{"compound": "AlO3SSb", "space_group": "No. 2", "method": "r2SCAN+rVV10", "V/N [Å^3/atom]": 16.1}
{"compound": "Ca2Cu2S3", "space_group": "No. 194", "method": "r2SCAN meta-GGA", "V/N [Å^3/atom]": 18.8}
{"compound": "Co17Cu7O32", "space_group": "No. 115", "method": "r2SCAN+U", "ρ_calc [g/cm^3]": 6.28, "energy above the lowest-energy combination of other phases [meV/atom]": 5}
{"compound": "O5Sc2Tc", "space_group": "No. 15", "method": "r2SCAN meta-GGA", "site magnetic moment (max.) [μ_B]": 1.69, "saturation magnetisation μ_0M_s [T]": 0.00, "ferromagnetic stabilization energy relative to the lowest competing magnetic order [meV per magnetic atom]": -22.7}
{"compound": "ZrTiVMnGe2", "space_group": "Pmc21", "method": "r2SCAN meta-GGA", "formation energy [eV/atom]": -0.63}
{"compound": "Fe2Al5", "space_group": "P4/mmm", "method": "r2SCAN meta-GGA", "shear modulus [GPa]": 58, "Young's modulus E [GPa]": 146}
{"compound": "ClRhS", "space_group": "No. 216", "method": "HSE06 hybrid DFT", "calculated band gap E_g [eV]": 2.23}
{"compound": "B2La3", "space_group": "No. 162", "method": "r2SCAN meta-GGA", "ρ_calc [g/cm^3]": 5.59, "cohesive energy [eV/atom]": 4.84, "density of states at the Fermi energy [per eV per atom]": 0.74}
{"compound": "CdAlGeAs3", "space_group": "Cc", "method": "r2SCAN+rVV10", "formation energy [eV/atom]": -0.27}
{"compound": "Sc4N3", "space_group": "Cmmm", "system": "no spin", "method": "r2SCAN meta-GGA", "ρ_calc [g/cm^3]": 3.99, "cohesive energy [eV/atom]": 6.21, "density of states at the Fermi energy [per eV per atom]": 0.403}
{"compound": "Hf2NPS", "space_group": "No. 11", "method": "r2SCAN+rVV10", "formation energy [eV/atom]": -1.65}
{"compound": "AlMgS4Sc", "space_group": "No. 62", "system": "spin polarisation off", "method": "r2SCAN+rVV10", "ρ_calc [g/cm^3]": 2.60, "cohesive energy [eV/atom]": 4.90}